β-Al0.5In0.25Ga1.25O3/β-Ga0.5Al1.5O3 heterojunction, pseudomorphic on β-Al1.5In0.25Ga0.25O3(010) | a dielectric-dependent hybrid+SOC | electron barrier from the first layer into the second: 1.35 eV | calculated first layer's gap: 5.23 eV | calculated second layer's gap: 6.88 eV